Task: estimate the SevenNet-l3i5+D3(BJ) (machine-learned potential) result for Ba2CaCdC4O12 [Pm].
Answer: ΔHf -2.09 eV per atom

Q: What does DFT-LDA give for NaCdAs [P-6m2]?
A: The ΔHf is -0.24 eV per atom.

Task: estimate the DFT-LDA result for CaAl2C2 [P-3m1].
Answer: ΔHf -0.29 eV per atom

Task: estimate the r2SCAN meta-GGA result for ReTiMo2Te8 [Pmm2] (remark: doubtful: it includes the strain energy of another functional's geometry).
Answer: ΔHf -0.27 eV per atom

Q: What does r2SCAN meta-GGA give for Au3Zn2 [I4/mmm]?
A: The ΔHf is -0.19 eV per atom.

Experimentally, FeAl (Pm-3m) has a formation enthalpy of -50 kJ/mol (B2).
Task: estimate the HSE06 hybrid DFT result for B2 FeAl.
Answer: ΔHf 0.28 eV per atom

Q: What does optPBE-vdW give for LaPdGeN [P4/nmm]?
A: The ΔHf is -0.97 eV per atom.

Task: estimate the MACE-MPA-0 (machine-learned potential) result for Ti2Pt2Au2InAl [P-4m2].
Answer: ΔHf -0.60 eV per atom

Q: What does HSE06 hybrid DFT give for GaAl3N2Sb2 [P3m1]?
A: The ΔHf is -0.26 eV per atom.

Q: What does HSE06 hybrid DFT give for K2PbBr4 [C2/m]?
A: The ΔHf is -1.54 eV per atom.

Q: What does HSE06 hybrid DFT give for CaSrSTe [R3m] (remark: doubtful: it includes the strain energy of another functional's geometry)?
A: The ΔHf is -2.04 eV per atom.

Q: What does r2SCAN meta-GGA give for LaZnCu4 [F-43m]?
A: The ΔHf is -0.15 eV per atom.

Task: estimate the DFT (PBEsol) result for YZnPO [R-3m].
Answer: ΔHf -1.94 eV per atom

Task: estimate the r2SCAN meta-GGA result for Al7P2As3Bi2 [R3m].
Answer: ΔHf -0.40 eV per atom

Q: What does rSCAN give for TiSn2S3Se3 [P3m1] (remark: doubtful: it includes the strain energy of another functional's geometry)?
A: The ΔHf is -0.74 eV per atom.

Experiment gives MgGa2 (phase not stated) a formation enthalpy of -34.2 kJ/mol (referred to solid Mg and solid Ga).
Task: estimate the DFT (PBEsol) result for MgGa2 [P-62m].
Answer: ΔHf -0.06 eV per atom

Task: estimate the PET-OMAD-S (machine-learned potential) result for Pb3Sn2SeTe4 [I4mm].
Answer: ΔHf -0.36 eV per atom

Task: estimate the r2SCAN meta-GGA result for Hf3NbPd8 [Immm].
Answer: ΔHf -0.73 eV per atom

Q: What does SevenNet-0 (machine-learned potential) give for BiSc2AlN4 [Pmmm]?
A: The ΔHf is -0.95 eV per atom.

Task: estimate the DFT (PBEsol) result for HfRh2Ni [P4/mmm].
Answer: ΔHf -0.66 eV per atom

Task: estimate the DFT (PBEsol) result for Rh2AlB2 [I4/mmm].
Answer: ΔHf -0.48 eV per atom

Task: estimate the HSE06 hybrid DFT result for Ca4Zn [I4/m].
Answer: ΔHf -0.05 eV per atom

Task: estimate the DFT (PBEsol) result for LaEr2In3 [P4/mmm].
Answer: ΔHf -0.57 eV per atom

Q: What does HSE06 hybrid DFT give for RuWCN [Pmn21] (remark: doubtful: it includes the strain energy of another functional's geometry)?
A: The ΔHf is 0.13 eV per atom.